compound & symmetry & system & method & remark & result \\
\hline
YZr3N4 & No. 221 & neutral carbon in an interstitial position, supercell size: 32 atoms & DFT-r2SCAN & - & greatest distance moved by any host atom 0.978 Å \\
Zr2S3 & No. 148 & neutral zirconium-site vacancy (site 1 of 3), supercell size: 40 atoms & DFT-r2SCAN & - & DOS near EF (about ±0.4 eV) 0.403 states/eV per atom \\
La2BiSbO8 & No. 5 & - & SevenNet-0+D3(BJ) (machine-learned potential) & - & ΔEf -2.28 eV/atom \\
Zr4BN2 & No. 63 & - & DFT-PBEsol & - & DOS near EF (about ±0.4 eV) 0.444 states/eV per atom \\
Bi2Te3 & R3m & sheet, 1 layer & HISS & doubtful & hole eff. mass (directional harmonic avg.) 0.450 m0 \\
LaPt2Zn2 & No. 139 & - & DFT-r2SCAN & - & DOS near EF (about ±0.4 eV) 0.431 states/eV per atom \\
Co3IrAl2Ga2 & No. 47 & - & DFT (LDA) & - & net spin moment 0.00 Bohr magnetons per atom \\
In2Ga5P2As5 & No. 44 & neutral indium-site vacancy (next to 4 As), 28-atom supercell, referenced to the pure elements & GAM & doubtful: it includes the strain energy of another functional's geometry & energy of formation 2.05 eV \\